Ba2GdMoO6 (No. 87), (001) slab
functional: r2SCAN
surface energy: 0.98 J/m2

Ca3Pd3Hg (No. 63)
functional: r2SCAN
ρ_calc: 6.61 g cm⁻³
formation energy ΔEcp relative to the most competing phases: 10 meV/atom
E_coh: 3.40 eV atom⁻¹
density of states at the Fermi level: 0.35 per eV per atom

Ba3Pt2O7 (No. 9)
functional: r²SCAN+rVV10
formation enthalpy: -1.90 eV atom⁻¹

Ta2SiC (No. 194)
functional: r2SCAN
ρ_calc: 12.17 g cm⁻³
formation energy ΔEcp relative to the most competing phases: 67 meV/atom
E_coh: 7.58 eV atom⁻¹
density of states at the Fermi level: 0.28 per eV per atom

SnGe7 (No. 215), Mg_{i} defect
functional: r2SCAN
lattice volume expansion due to a single magnesium interstitial: 26.4 Å^3
ΔM_tot of the cell on adding one Mg atom: 0.00 Bohr magnetons

Ag3Sn2 (Cmce)
functional: r²SCAN+rVV10
net magnetic moment μ: 0.00 μ_B/atom

Sr3Hf2O7 (No. 68)
functional: r2SCAN
ρ_calc: 6.96 g cm⁻³
formation energy ΔEcp relative to the most competing phases: 11 meV/atom
E_coh: 6.69 eV atom⁻¹

Ru3Os2ZnSi4 (No. 123)
functional: r2SCAN
net magnetic moment μ: 0.00 μ_B/atom